Calculated properties

Calculations on C₂H₃InO₅ (space group I4̄2d) with r²SCAN+rVV10 and r²SCAN yield a largest longitudinal e of 0.11 C/m², a size of hydrostatic d of 0.0 pC/N, a largest thickness coupling k2 of 0.4 %, a largest shear thickness coupling k2 of 3.5 %, a largest clamped film e31f of 0.21 C/m² and a largest harvesting figure of 0.88 GPa.

With r2SCAN, we obtain for Pt₃S₈Ta₂ (space group Pbam) (at T = 300 K) a frequency below which heat is carried in 100 nm grains (50%) of 72 cm-1 and a frequency below which heat is carried in 100 nm grains (90%) of 146 cm-1.